Simulation summary

Ti2InO (P6_3/mmc, hexagonal) by r²SCAN+rVV10 => G 71 GPa, Young's modulus 184 GPa
PKU-5 (Al4B6O15) by DFT-r2SCAN => ρ_calc 2.80 g/cm^3, energy relative to competing phases -7 meV/atom, atomization energy per atom 6.65 eV/atom
TiNb2Al (Ama2, orthorhombic) by DFT-r2SCAN => V/N 17 Å3/atom
CdO2 (Pnnm) by DFT-r2SCAN => net spin moment 0.0 μB per atom